DFT results

GGA-PBEsol gives monoclinic Y2ScInN4 [Cm] a theoretical widest band gap in the vicinity of the Fermi level of 0.896 eV and a theoretical highest occupied to lowest unoccupied eigenvalue gap of 0.896 eV.
GGA-PBEsol gives monoclinic SnGe3Si2N8 [Pm] a theoretical widest band gap in the vicinity of the Fermi level of 2.150 eV and a theoretical highest occupied to lowest unoccupied eigenvalue gap of 2.150 eV.